Computed values

With HSE06 on r²SCAN geometries, we obtain for a Ga atom (bonded to 4 O; 3.09 Å from the defect) at interstitial H (charge +1; as a hydroxyl; nearest metals In at 2.5 Å, Ga at 2.5 Å, Ga at 2.7 Å, Ga at 3.1 Å and Ga at 3.1 Å) in In-Ga-O in the amorphous phase (In:Ga at. ratio 1:1) (remark: such values missed their lab check; a learned potential made the glass; includes a lasting rearrangement of the glass) a quadrupole interaction constant C_Q of the ⁷¹Ga nucleus of 18.1 MHz.
Calculations on a Ga atom (bonded to 4 O; 3.75 Å from the defect) at interstitial H (charge -1; as a hydroxyl; nearest metals In at 2.3 Å, In at 2.5 Å, Zn at 2.5 Å, Zn at 2.6 Å and Zn at 2.7 Å) in amorphous indium gallium zinc oxide with an atomic ratio of In:Ga:Zn = 2:1:3 with HSE06 on r²SCAN geometries (remark: such values missed their lab check; a learned potential made the glass; metals trap two of the electrons, and in HSE06 such forms are almost never as stable as charge +1) yield a quadrupole interaction constant C_Q of the ⁷¹Ga nucleus of 13.4 MHz.
With LAK on r²SCAN geometries, we obtain for a Ga atom (bonded to 4 O; 3.69 Å from the defect) at an O vacancy with one H 3.2 Å away (charge -1; as H on metal; the missing O was bonded to 1 In, 1 Ga and 2 Zn; the metals nearest to the vacant site are Ga at 1.5 Å, In at 1.9 Å, Zn at 2.2 Å, In at 3.0 Å and In at 3.6 Å) in amorphous indium gallium zinc oxide with an atomic ratio of In:Ga:Zn = 2:1:2 (remark: such values missed their lab check; a learned potential made the glass; metals trap two of the electrons, and in HSE06 such forms are almost never as stable as charge +1) a quadrupole interaction constant C_Q of the ⁷¹Ga nucleus of 12.5 MHz.
Calculations on a Ga atom (bonded to 4 O; 2.45 Å from the defect) at interstitial H (charge +1; as a hydroxyl; nearest metals Ga at 2.4 Å, Ga at 2.4 Å, Ga at 2.5 Å, Ga at 2.9 Å and Zn at 3.1 Å) in Ga-Zn-O in the amorphous phase (Ga:Zn at. ratio 5:1) with r2SCAN meta-GGA (remark: such values missed their lab check; a learned potential made the glass) yield a quadrupole interaction constant C_Q of the ⁷¹Ga nucleus of 14.0 MHz and a quadrupolar asymmetry of 0.89.
With HSE06 on r²SCAN geometries, we obtain for a Ga atom (neighbours O at 1.84, 1.87 and 1.87 Å; H at 1.54 Å; nearest metal Ga at 3.13 Å; 1.54 Å from the defect) at an O vacancy holding two H (charge 0; as two H on metals; the missing O was bonded to 1 In and 2 Ga; nearest metals Ga at 2.0 Å, In at 2.0 Å, Ga at 2.4 Å, Ga at 3.0 Å and Ga at 3.2 Å) in In-Ga-O in the amorphous phase (In:Ga at. ratio 1:5) (remark: such values missed their lab check; a learned potential made the glass) a quadrupole interaction constant C_Q of the ⁷¹Ga nucleus of -24.9 MHz and a quadrupolar asymmetry of 0.48.
With LAK on r²SCAN geometries, we obtain for a Ga atom (bonded to 4 O; 2.71 Å from the defect) at interstitial H (charge -1; as a hydroxyl; nearest metals Ga at 2.3 Å, Ga at 2.3 Å, Ga at 2.7 Å, In at 2.8 Å and In at 2.9 Å) in amorphous indium gallium zinc oxide with an atomic ratio of In:Ga:Zn = 2:3:1 (remark: such values missed their lab check; a learned potential made the glass; metals trap two of the electrons, and in HSE06 such forms are almost never as stable as charge +1; the sign means little, as η is near 1) a quadrupole interaction constant C_Q of the ⁷¹Ga nucleus of 12.4 MHz.
Calculations on a Ga atom (bonded to 6 O; to 5 O without the defect; 2.44 Å from the defect) at interstitial H (charge -1; as a hydroxyl; nearest metals Ga at 2.4 Å, Ga at 2.6 Å, Zn at 2.6 Å, Zn at 2.8 Å and Zn at 3.0 Å) in amorphous Ga-Zn oxide (Ga:Zn = 1:2) with r2SCAN meta-GGA (remark: such values missed their lab check; a learned potential made the glass; metals trap two of the electrons, and in HSE06 such forms are almost never as stable as charge +1; the sign means little, as η is near 1) yield a quadrupole interaction constant C_Q of the ⁷¹Ga nucleus of -15.1 MHz and a quadrupolar asymmetry of 0.90.
With HSE06 on r²SCAN geometries, we obtain for a Ga atom (bonded to 5 O; 2.47 Å from the defect) at interstitial H (charge +1; as a hydroxyl; nearest metals Ga at 2.3 Å, Ga at 2.5 Å, Ga at 2.6 Å, In at 2.8 Å and In at 2.9 Å) in In-Ga-O in the amorphous phase (In:Ga at. ratio 1:2) (remark: such values missed their lab check; a learned potential made the glass) a quadrupole interaction constant C_Q of the ⁷¹Ga nucleus of -16.3 MHz.